First-principles data

Ag2 O2 Pb1 (No. 15), +3% biaxial strain in the (001) plane by GGA-PBE → average electron effective mass 0.70 mₑ
Ga1 P1 Se4 (No. 82), -3.6% biaxial strain in the (001) plane, other dimensions held by GLLB-SC → average electron effective mass 0.64 mₑ